compound  symmetry  case  theory  result
Li2PtOsO6  R-3, No. 148  -1% biaxial strain in the (0001) plane  MACE-MPA-0 (machine-learned potential)  strain energy 1.287 meV/atom; direction-averaged in-plane stress σip (positive for tension) -2.076 GPa
Al2PSb  R3m  +3.6% shear strain between [1-100] and [11-20]  SevenNet-l3i5+D3(BJ) (machine-learned potential)  strain energy 2.910 meV/atom; σ_shear 1.062 GPa